DFT results

| Formula | Symmetry | Case | Functional | Remark | Result |
|---|---|---|---|---|---|
| Ti2CN | I41/amd | Cl trapped at a vacancy of Ti, Cl next to 5 Ti and 4 C and 5 N, host C displaced off the lattice sites | DFT (r2SCAN) | - | minimum Cl-Ti distance 2.37 Å; minimum Cl-C distance 2.76 Å; minimum Cl-N distance 2.92 Å; off-centre distance of chlorine from the closest ideal carbon site (vacated) 0.27 Å; Cl displacement from the center of the nearest Ti vacancy 1.9 Å |
| SiC | P63mc | N interstitial at the Si core of the vacancy-type Frank partial, 4H polytype, b = 1/4[0001], u = ⟨11-20⟩, stacking-fault plane (0001), lowest-energy core model found, linear defect density 1 per 12.3 Å | HSE06 on r2SCAN geometries | the same calculation in r2SCAN missed its lab check in Si; the clean core has a lower form, which was corrected for | binding energy to the dislocation (positive = attractive) at a Fermi level 0.59 eV above the VBM 5.37 eV; binding energy to the dislocation (positive = attractive) at a Fermi level 2.27 eV above the VBM 5.09 eV |
| ZnInGaO4 | R3m | Au incorporated on the Ga sublattice, ordered structure, neutral charge state, defect concentration 1×10²⁰ cm⁻³ | HSE06 (partly with r2SCAN force constants) + T-matrix and Boltzmann transport | the same calculation in r2SCAN missed its lab check; the real, disordered material conducts heat much less well | ⟨τph-def⁻¹⟩ at 2 THz (IFC perturbation only) 8.0 ns⁻¹ |
| amorphous InGaO_x (In/Ga = 1/1) | - | nearest metal to an H on metal at an O vacancy holding one H (charge -1; with two electrons trapped on metals) | LAK ΔSCF on r2SCAN geometries | not checked against measurements; a learned potential made the glass; without the cell's charged background, about 0.2 eV higher per unit of positive charge; most sites may ionize in a larger cell; some sites aren't minima in HSE06; most sites are probably less stable than at charge +1 | average In 3d chemical shift at 12 indium sites from the mean indium binding energy in the defect-free film -0.23 eV; lowest shift in In 3d core-electron binding energy (ΔCEBE) among 12 indium sites, measured from the indium mean in the defect-free film -0.75 eV; shift in In 3d core-electron binding energy (ΔCEBE) from the In average of the film without defects, maximum of 12 indium sites 0.00 eV; In 3d core-level shift (CLS) from the mean In 3d binding energy of the defect-free film, averaged over the 9 sites with 4 O and 1 H nearest neighbours -0.21 eV; In 3d core-level shift (CLS) from the mean In 3d binding energy of the defect-free film, averaged over the 3 sites with 5 O and 1 H nearest neighbours -0.30 eV |
| initially clean Pd(111) after adsorption of 11.4 Br atoms per nm² | - | surface unit cell of 0.79 nm² | r2SCAN+rVV10 | a rebuilt layer, which a real surface needn't reach; its electronic state is in doubt; r2SCAN+rVV10's magnetism here may be an artefact | mean net atomic charge (Bader) before modification, surface Pd that gains 2 added Br neighbours -0.04 e; average Bader charge on surface Pd atoms with 2 added Br, after surface modification 0.14 e; pre-modification average Pd–Pd back-bond distance (bonds that remain unbroken) at surface Pd sites that bind 2 added Br 2.754 Å; mean d(Pd–Pd) of intact back bonds, post-modification, surface Pd with 2 added Br 2.766 Å |
| a bilayer of WSiGeN4 (N-Ge-N-W-N-Si-N from the bottom) on WSi2N4 in AbBcBbA BcCaCcB stacking | - | sites lettered from the bottom, anions in capitals, strained to a common lattice | DFT (LDA) | not checked against measurements | interlayer separation measured between the facing planes of atoms 2.905 Å; potential step ΔV (upper minus lower vacuum) 678.6 mV; rigid-layer shear (C) mode frequency 15.3 1/cm; layer-breathing mode (LBM) frequency for rigid layers 23.2 1/cm |
| subsurface oxygen occupying an interstitial position in Al-terminated NiAl(100) | - | weakest-bound of 7 O_ads per cell (10.6 nm⁻²) taken to its lowest-energy site with depth between 2.15 and 4.3 Å, the rest remaining O_ads | rev-vdW-DF2 | this method missed its lab check on pure metals; the layer reconstructs the surface, and other reconstructions may be lower; a whole plane shifted sideways, so it may depend on the slab's size; metastable, as a structure with another adatom moved lies lower; reference state: metastable, as a structure with a displaced host atom lies lower | energy referenced to oxygen adsorbed on the surface 2.93 eV |
| GaN | - | complex of Fe incorporated on the Ga sublattice and Mg incorporated on the Ga sublattice, charge 0, spin 2, about Cs symmetry, nucleus: Ga with 4 N at 1.94 to 1.97 Å, 3.2 Å from the atom with the most spin, mean of 2 alike | r2SCAN on HSE06 geometries | - | ⁶⁹Ga quadrupole coupling constant 7.67 MHz; net spin within the atom's Voronoi cell 0.010 electrons |
| Ni3Si | Pm-3m | Cu diffusion via vacancies, substitutional on the Ni site, paired with V_Ni | optB86b-vdW on r2SCAN geometries | the same calculation in r2SCAN missed its lab check; an upper bound | Q at fixed vacancy concentration 0.91 eV |
| TiSi2O6 (amorphous) | - | one Kr atom | PBE0-D3(BJ) on r2SCAN+rVV10 geometries | not checked against measurements; a learned potential made the glass; in some cells counted from a lower form of the glass | E(host + gas) − E(host) − E(free gas) at the most stable site (median of 5 cells) -0.26 eV |
| interstitial O in amorphous In-Ga-Zn oxide (In:Ga:Zn = 3:1:2) | - | at a site where it rests at charge 0 as a peroxide ion, with O bonded to Zn at 1.99 Å, In at 2.29 Å, In at 2.36 Å, and O bonded to In at 2.15 Å, In at 2.48 Å | DFT (r2SCAN) | a learned potential made the glass; not checked against measurements, and a related check on crystals missed; a single hole may be bound too weakly; one site in one model | trap depth Ec − Et (0/-) 0.62 eV; trap depth Ec − Et (-/2-) 0.66 eV; trap level Et − Ev (0/-) 0.52 eV; trap level Et − Ev (-/2-) 0.49 eV |
| adsorbate-free Rh(111) surface | - | ordered monolayer of the phosphonic acid C11H23O3P (R-PO(OH)2 → RPO3H* + ½ H2, R = undec-10-enyl), 4.02 molecules/nm², 1 per cell | rev-vdW-DF2 | not checked against measurements | energy change per molecule on reaction of the gas with the uncoated surface (negative if energy is released) -2.31 eV; reaction energy per unit area relative to the uncoated surface and gas-phase molecules (negative = favorable) -9.3 eV/nm²; work function of the unfunctionalized surface 5.46 eV |